r2SCAN+SOC gives BaBiO(BO3) (C2/m) a SOC-induced valence-band spin splitting of 0.00 meV, an α (VB spin splitting) of 0.00 eV Å, a SOC-induced conduction-band spin splitting of 0.00 meV and a k-linear conduction-band spin-splitting coefficient of 0.00 eV Å.
r2SCAN meta-GGA gives MgPt4CuAl2 (R-3m) a reflectance (λ = 450 nm) of 46 %, a reflectance (λ = 550 nm) of 49 %, a reflectance (λ = 633 nm) of 57 % and a reflectance (λ = 650 nm) of 60 %.
r2SCAN meta-GGA predicts that Th2Cd3Pb3 (Pmmm) has a CIE 1976 lightness of 82, a CIELAB a* (+ red, − green) of 0.00, a yellowness (b*) of 7 and a chroma (C*ab) of 7.
r2SCAN meta-GGA gives KAcHfO4 (I4mm) an effective hole mass parallel to the ab plane of 4.3 mₑ and a mh* along c of 2.0 mₑ.
r2SCAN+rVV10 predicts that Cs2HfBi2 (Ibam) has an n-type DOS effective mass of 3.8 mₑ, a CB effective density of states at room temperature of 1.9e+20 cm⁻³, an energy offset of the second conduction band from the first of 0.12 eV, a hole eff. mass of 0.38 mₑ, a hole density-of-states effective mass of 0.66 mₑ and an effective DOS Nv (T = 300 K) of 1.3e+19 cm⁻³.
r2SCAN meta-GGA gives Ti3P2 (Pnma) a Bader volume averaged over Ti sites of 10.9 Å³ and a Bader volume averaged over P sites of 21.3 Å³.
r2SCAN meta-GGA predicts that Sc2ZrP2 (P4/mbm) has an electronic DOS at the Fermi energy of 0.60 per eV per atom.
r2SCAN shifted to the HSE06 gap predicts that Cu2CdGeSe4 (Pc) has a RI (long-wavelength limit) of 3.03, an optical dielectric constant of 9.18, a RI at 589 nm of 3.19, a long-wavelength birefringence of 0.054, a birefringence at 589 nm of 0.313 and a direct absorption onset at α = 1 μm⁻¹ of 0.95 eV.
r2SCAN+rVV10 predicts that Sr2ZnBi5 (I4mm) has a ρλ along the worst axis of 21.9 ×10⁻¹⁶ Ω m².
r2SCAN meta-GGA predicts that BaHAsO4·H2O (Pbca) has an a-axis hole mass mh,a of 5.8 mₑ and a b-axis hole effective mass of 22 mₑ.
r2SCAN meta-GGA predicts that Zr3Fe4Sn4 (Pnma) has a shortest Fe–Sn bond length of 2.54 Å, a NN Fe–Fe separation of 2.64 Å and a shortest Zr–Sn bond length of 2.93 Å.
r2SCAN meta-GGA gives HfAg2Zn3 (P6/mmm) a N(EF) with SOC of 0.31 per eV per atom.
r2SCAN meta-GGA gives BiPaMoO6 (P-31c) a mean Bader charge on bismuth atoms of 2.03 e, a mean Bader charge on protactinium atoms of 2.91 e, a mean Bader charge on molybdenum atoms of 2.30 e and a mean Bader charge on oxygen atoms of -1.21 e.
r2SCAN meta-GGA gives Mn2GaCr3S8 (R-3m) an electron effective mass m* of 0.59 mₑ.
r2SCAN+rVV10 predicts that Zr2SiAsSe2 (P-4m2) has a reflectance (λ = 450 nm) of 45 %, a reflectance (λ = 550 nm) of 44 %, a reflectance (λ = 633 nm) of 43 % and a reflectance (λ = 650 nm) of 44 %.
r2SCAN meta-GGA gives Ti6GaSb (Pm-3) an E_f of -0.4 eV/atom.